WP (tungsten phosphide), (11-20) thin film, thickness of about 10 Å, with substitution of the outermost P by C / DFT-PBEsol / electron work function: 4.5 eV
Ga3PAsSb (P3m1) / DFT-PBEsol / B0: 65 GPa
Y3Ga2InN6 (Cm) / TPSS (remark: doubtful: it includes the strain energy of another functional's geometry) / E_f: -0.8 eV per atom
ordered Cd0.5Zn0.5Te (P1), Vac(Zn)^0 center (site 1 of 2), 32-atom supercell, referenced to the pure elements / DFT-r2SCAN / formation enthalpy: 2.7 eV